Calculated properties

Within r2SCAN meta-GGA, ordered Na0.75Li0.25FeO2 (P4332, cubic) is found to have an energy of formation of -1.75 eV per atom.
Within DFT (PBE), vanadium rhenium boride (V5Re2B8) (Immm, orthorhombic) is found to have a bulk modulus of 303 GPa.
Within r2SCAN meta-GGA, potassium phosphide (K3P7) (P31m, trigonal) is found to have a net moment of 0.00 μB per atom.
Within r2SCAN meta-GGA, the Na-Cu-Au compound Na2CuAu3 (R-3m, rhombohedral) is found to have a density of 10.39 g/cm³, an energy above competing phases of -11 meV/atom, a cohesive energy of 3.04 eV/atom and a states at Fermi level of 0.24 per eV per atom.
Within r2SCAN meta-GGA, Ba3Au (P63/mcm) (species: InSb) is found to have a mass that the first step takes up as InSb of 9.2 %.
titanium manganese cobalt hydride (TiMnCo2H) (Immm, orthorhombic) was studied in r2SCAN meta-GGA, where its energy of formation equals -0.32 eV per atom.
cadmium indium sulfide (Cd3In2S6) (R3, rhombohedral) was studied in HSEsol, where its volume equals 25.5 Å³ per atom.
LuHfIrZn (P4/nmm) was studied in r2SCAN meta-GGA, where its bulk modulus equals 129 GPa.
Within r²SCAN+U+rVV10, rubidium manganese bromide (Rb2MnBr4) (I4/mmm, tetragonal) is found to have a theoretical least direct gap of 4.22 eV.
HgSiN2 (Pna21, orthorhombic) was studied in HSE06 hybrid DFT, where its theoretical band gap equals 1.63 eV.
the V-Al compound V3Al (Pm-3n, cubic) was studied in r2SCAN meta-GGA, where its energy of formation equals -0.18 eV per atom.
Within r²SCAN+U, FeRhO3 (R-3) is found to have a largest atomic moment of 3.88 μB, a magnetisation of 0.00 T and a lead of parallel spins over the best other order of -23 meV per magnetic atom.
lithium scandium oxide (Li3ScO3) (P63/mcm, hexagonal) was studied in r2SCAN meta-GGA, where its energy of formation equals -2.52 eV per atom.
Within r2SCAN meta-GGA, inverse spinel CdIn2O4 (Imma, orthorhombic) is found to have an electronic permittivity by r2SCAN of 4.74.
Sr2MgP2 (Cmc21) was studied in r²SCAN+rVV10, where its net moment equals 0.00 μB per atom.
Within r2SCAN meta-GGA, K2H4Si3B2O12 (Fdd2, orthorhombic) is found to have an electronic permittivity by r2SCAN of 2.39.
manganese fluoride (Mn2F3) (P-31m, trigonal) was studied in r²SCAN+U, where its density equals 3.00 g/cm³ and its energy above competing phases equals 204 meV/atom.
vanadium molybdenum iridium boride (V3MoIr2B4) (Pmm2, orthorhombic) was studied in r2SCAN meta-GGA, where its shear modulus equals 169 GPa and its Young's modulus equals 428 GPa.
Within r2SCAN meta-GGA, the Lu-Ni-Sn compound Lu2NiSn (Fm-3m, cubic) is found to have a theoretical band gap of 0.00 eV.
barium iron zirconium oxide (Ba2FeZrO6) (Fm-3m, cubic) was studied in r²SCAN+U, where its largest atomic moment equals 3.64 μB, its magnetisation equals 0.00 T, its size of the spin polarisation at Fermi level equals 0.0 % and its lead of parallel spins over the best other order equals -9 meV per magnetic atom.
Within r2SCAN meta-GGA, Fe10N9 (P-4m2) is found to have an energy of formation of -0.07 eV per atom.
Within r²SCAN+rVV10, NaLu2AuO4 (P-3m1) is found to have a net moment of 0.00 μB per atom.
AuAlS2 (P3m1) was studied in HSE06 hybrid DFT, where its energy of formation equals -0.66 eV per atom.
Within r2SCAN meta-GGA, Co7Pd (P4/mmm) is found to have a net moment of 1.74 μB per atom.